formula; symmetry; system; method; remark; total spin moment per cell [Bohr magnetons]; highest spin magnetic moment among all atomic sites [Bohr magnetons]
CaWO4; I41/a; Ru substituting for Ca, 1 in 8; PBEsol; -; 4; 2.982
Bi2OS2; P4/nmm; C substituting for S (4-fold site), 25% C; r²SCAN+D3(BJ); doubtful: the moment doesn't fit the electron count, so bands are partly filled on this k-mesh; 1.611; 0.988